Compound	Space group	Case	Method	Remark	Result
wurtzite GaN	-	nearest-neighbor Li_Ga–Zn_Ga pair, spin magnetic moments of 1 and 2 μB in charge states 0 and -1, respectively, metastable in charge state -1	HISS	such values missed their lab check	relaxation energy (charge 0, from the geometry of charge -1) 1.08 eV; Huang Rhys factor (charge 0, from the geometry of charge -1) 36; effective phonon energy (charge 0, along the 0/-1 configuration coordinate) 27 meV; relaxation energy (charge -1, from the geometry of charge 0) 1.13 eV; Huang Rhys factor (charge -1, from the geometry of charge 0) 35; effective phonon energy (charge -1, along the 0/-1 configuration coordinate) 30 meV
a Si dangling bond (backed by two Si and one O) near the interface of La-doped HfO2/SiO2 on Si(001)	-	0.5 Å into the Si from interface 1, the upper (001) face of Si against SiO2, total charge +1, reaction: Si-H → bare Si + H in a nearby bond	HISS	one path at one site in one model; the same calculation in HSE06 missed its lab check	energy of the transition state relative to the neutral passivated site alone and a hole at the valence edge of Si 2.52 eV; energy of the final state relative to the neutral passivated site alone and a hole at the valence edge of Si 1.84 eV
zinc-blende GaAs	-	nearest-neighbor N_As–Zn_Ga pair, charge -1, C3v symmetry, local vibrational mode: the 2nd highest of 2	r2SCAN	-	harmonic wavenumber 423 cm-1; harmonic wavenumber (64-site cell, one k-point) 428 cm-1; harmonic wavenumber (¹⁵N in place of ¹⁴N at the defect's N) 409 cm-1
thermal atomic layer deposition of nickel on Ni(111) from Ni(Me-amd)2, O2 and CH3OH dosed in that order	-	doses: 10 Pa for 2 s then 100 Pa for 10 s then 100 Pa for 10 s, with 5 s purges, Me-amd: N,N'-dimethylacetamidinate	a mean-field microkinetic model on rev-vdW-DF2 (worse than guessing on published processes)	this model missed its lab check; may miss an oxide, with no Hubbard U; the model has no sink for the precursor's carbon, so any that stays limits growth; saturation is unsure, as dense layers rebuild the surface; self-limited growth	net Ni growth per cycle (200 °C) 2.0 atoms/nm²; net Ni growth per cycle (300 °C) 1.5 atoms/nm²; net Ni growth per cycle (400 °C) 1.5 atoms/nm²
bare Ge(100), with buckled dimers (p(2×2))	-	surface Ge atom (bonded to 3 Ge, and to C of the adsorbate; 0.6 Å below the adsorbate-free surface's top heavy atom) beside intact adsorbed CF3COOH, coverage 0.78 per nm²	PBEsol ΔSCF on r²SCAN+rVV10 geometries	a 3p hole stands in for the 3d one	core-level Ge 3d5/2 binding energy (from the vacuum level of the adsorbate-free surface, calibrated to one measured line) 33.80 eV; core-level Ge 3d5/2 binding-energy shift (relative to the substrate's own line) -0.02 eV
N_O with added H near the a-Al2O3/a-In3GaZn2O8 interface	-	0.1 Å deep in a-In3GaZn2O8, measured from interface 1	HSE06	one site in one model; not checked against measurements	binding energy (positive if bound) relative to a free H atom (charge +1 before and after) 3.33 eV; binding energy (positive if bound) relative to a free H atom (charge 0 before and after) 4.49 eV; binding energy (positive if bound) relative to a free H atom (Fermi level at the CBM of amorphous In3GaZn2O8) 3.85 eV
the gas-phase ligand exchange SiF4 + BBr3 → SiBrF3 + BBr2F	-	-	transition-state theory with Eckart tunneling on r²SCAN-D4//ωB97X-D3(BJ)	not checked against measurements	log10 of the rate constant in cm³ molecule⁻¹ s⁻¹ (100 °C, high-pressure limit) -30.3; log10 of the rate constant in cm³ molecule⁻¹ s⁻¹ (200 °C, high-pressure limit) -26.9; log10 of the rate constant in cm³ molecule⁻¹ s⁻¹ (300 °C, high-pressure limit) -24.7; log10 of the rate constant in cm³ molecule⁻¹ s⁻¹ (400 °C, high-pressure limit) -23.1
low-cristobalite SiO2(101) (single-silanol coverage: 4.9 nm⁻²)	-	band of the bend of OH bonded to Si (mixed with the Si-O stretch of OH bonded to Si; motion of the slab's own bonds; 5 modes per cell) at the reacting site after the step O-MoOCl3* + NH3 → O-MoOCl2(NH2)* + HCl (earlier: MoOCl4 binds at O-H and loses Cl as HCl), supercell cross-section 1.6 nm²	PBEsol	such values missed their lab check in r2SCAN+rVV10; the product may have lower forms	harmonic wavenumber (intensity-weighted mean) 981 cm-1
non-crystalline InGaZnO4	-	reaction Ga-O + HCl → Ga-Cl + H-O of one molecule with one Ga-O bond, lowest-lying among such bonds considered	PBE0-D3(BJ) on r²SCAN+rVV10 geometries	the same calculation in r2SCAN+rVV10 missed its lab check on reaction energies; a learned potential made the glass; the search is unsure in glasses with a metal; includes a lasting rearrangement of the glass	reaction energy (from the free gas and the empty glass, negative if favourable) -0.65 eV
gaseous TaF5(NMe3)	-	name: pentafluoro(trimethylamine)tantalum	binary-encounter-Bethe (BEB) theory on G0W0 levels//ωB97X-D3(BJ)	not checked against measurements	peak total electron-impact ionization cross section 19.9 Å²; electron energy at the peak of the ionization cross section 98 eV
Si2H6* dissociation to 2 SiH3* on Mo(110) pre-covered with 7.1 F atoms/nm²	-	cell cross-section 1.12 nm^2	r²SCAN+rVV10//rev-vdW-DF2	the same calculation in rev-vdW-DF2 missed its lab check on clean surfaces' barriers; the layer rearranges into a higher form than its reference, and a lower one may exist; an adsorbed state may be short-lived; no saddle, and the path may rise further	energy of the proposed path's top above the separately adsorbed products 0.40 eV
wurtzite AlN	P6_3mc	nearest-neighbor Li_Al–Sc_Al pair, charge 0, spin 1, about Cs symmetry, nucleus: Al with 4 N at 1.87 to 1.91 Å, 1.91 Å from the atom with the most spin, mean of 2 alike	r²SCAN on HSE06 geometries	the isotropic part lacks core polarization	isotropic ²⁷Al hyperfine coupling a -11.3 MHz; axial ²⁷Al hyperfine coupling b (A∥ = a + 2b) 0.72 MHz
AlIr	Pm-3m	manganese diffusion via vacancies, Ir-site substitutional–vacancy pair, vacancy also on the Ir site	PBEsol on r²SCAN geometries	not checked against measurements; an upper bound; activation energies built on it missed their lab check	migration barrier (in all three dimensions) 4.63 eV; top of the highest hop in which the guest moves (above the lowest guest-vacancy pair) 3.14 eV
Si–C bond oxidation by H2O2 in aqueous solution for the Si(OSiH3)2(OH)-CH3 cluster model of low-k organosilicate glass	-	3 extra explicit H2O, [etchant] = 1 M, multistep oxidation pathway	ωB97M-V/SMD//B3LYP-D4	this method missed its lab check; probably too high, as this functional overestimates saddles with a long O-O bond	Gibbs energy barrier at 25 °C (largest rise from the reactants or any minimum reached first) 174.2 kJ/mol; log10 of the Eyring rate per bond in s⁻¹ (25 °C, 1 mol/L of etchant) -17.7; log10 of the second-order Eyring rate constant per bond in L mol⁻¹ s⁻¹ (25 °C, dilute limit) -17.7
GeH(SiH3)2-H cluster modelling SiGe, with its Ge-H bond oxidized by H2O2 + NH3 in aqueous solution	-	+3 explicit H2O, [preassociated etchant] = 1 M, one-step oxidation	ωB97M-V/SMD//B3LYP-D4	this method missed its lab check; the change with temperature is unreliable; B3LYP-D4 and ωB97M-V disagree, so the saddle may be misplaced; probably too high, as this functional overestimates saddles with a long O-O bond; ωB97M-V's barriers for Ge and SiGe are far above those from measured etch rates	Gibbs energy barrier at 80 °C (largest rise from the reactants or any minimum reached first) 163.3 kJ/mol; log10 of the Eyring rate per bond in s⁻¹ (80 °C, 1 mol/L of preassociated etchant) -11.3
β-Si3N4(0001) with 6.0 NH2 and 6.0 NH per nm²	-	band of the Si-N stretch of NH2 bonded to Si (mixed with the motion of the slab's own bonds; 2 modes per cell) at the reacting site after the step N-H* + Ru(EtCp)(dmpd) → N-Ru(EtCp)* + Hdmpd (dmpd = 2,4-dimethylpentadienyl), 1.5 nm² cell	rev-vdW-DF2	the product may have lower forms	mean length of the stretching bonds 1.727 Å